Compound & Symmetry & System & Functional & N–Si separation averaged over 3 neighbours of the defect's nitrogen atom (64-site supercell, single-k-point sampling) [Å] \\
\hline
diamond cubic Si & Fd-3m, No. 227 & Nᵢ defect, charge 0, Cs symmetry & PBEsol at r2SCAN's lattice & 1.759 \\